Within DD-PBE0 on HSE06 geometries, vanadium (V, which isn't a vacancy) on Si's site next to a vacancy of C in 4H-SiC (space group P63mc) (4H polytype, charge -2, spin 1/2, on the hexagonal site of C and the quasi-cubic site of Si, about Cs symmetry, nucleus: Si with 3 C at 1.91 to 1.92 Å and 1 V at 2.49 Å, 2.49 Å from the atom with the most spin) (remark: the isotropic part lacks core polarization) is found to have a ²⁹Si a_iso of 100 MHz and a ²⁹Si anisotropic HFCC A_aniso (A∥ = A_iso + 2A_aniso) of 7.48 MHz.
An Ag substitutional (Ag_Si) in diamond cubic Si (charge +1, spin 1, about Cs symmetry, nucleus: Si with 4 Si at 2.35 to 2.36 Å, 6.79 Å from the atom with the most spin, mean of 5 alike) was studied in r²SCAN on HSE06 geometries (remark: the ground state is unsure; the isotropic part lacks core polarization), where its ²⁹Si a_iso equals -10.2 MHz and its ²⁹Si anisotropic HFCC A_aniso (A∥ = A_iso + 2A_aniso) equals -2.24 MHz.